Computed values

cobalt-containing Σ = 3 (112)[1-10] symmetrical tilt boundary in face-centred cubic Ir, substitutional at Ir site, 5.52 solute atoms/nm²
functional: GGA-PBEsol
magnetic moment of the Co solute: 1.41 μB

Co substituting for Si at the (011) twin boundary in MnP-type NiSi, 1.51 solute atoms per nm²
functional: LDA
remark: the solute's site lies off the boundary plane
magnetic moment of the Co solute: 1.47 μB